hydroxylated α-Al2O3(0001), with 15.3 bridging OH per nm², reaction O-H* + (O)2Ti(OiPr)2* → (O)3Ti(OiPr)* + iPrOH (later ligand exchange; following O-H* + Ti(OiPr)4 → O-Ti(OiPr)3* + iPrOH and then O-H* + O-Ti(OiPr)3* → (O)2Ti(OiPr)2* + iPrOH; the grafted Ti is bonded to two O and one OH of the surface), cell area 1.37 nm²
functional: r2SCAN+rVV10
TS bond length of the new H-O bond: 1.15 Å
saddle-point distance R(O···H) of the bond broken in the reaction: 1.28 Å
saddle-point distance R(Ti···O) of the bond broken in the reaction: 2.10 Å
transition-state ν_imag (lower bound): 714 cm-1